PBE+D3 run on rutile-type SiO2, (110) facet, thickness t = 5.9 Å finished: E_vac − E_VBM = 8.14 eV [observed: SiO2 (amorphous): ionisation energy = 9.4 eV]
SevenNet-0 (machine-learned potential) run on Zr2Hf2CN3 (space group R3m), O-for-N substitution (next to 6 Zr), 1 out of 12 finished: substitutional energy = -1.43 eV
DFT (PBE) run on Ag2CuSn (space group P21/m), (010) surface, 4.6 Å film finished: work function Φ = 4.31 eV
DFT-LDA run on Ca6SiCO2 (space group Fm-3m) finished: ΔEf = -1.28 eV per atom